Simulation summary

potassium hexafluoronickelate(IV) (K$_2$NiF$_6$) [Fm$\bar{3}$m] was studied in r²SCAN+rVV10, where its density equals 3.33 g/cm³ and its cohesive energy equals 3.87 eV/atom.
elpasolite CLYB was studied in r²SCAN+rVV10, where its volume equals 32.9 Å³/atom.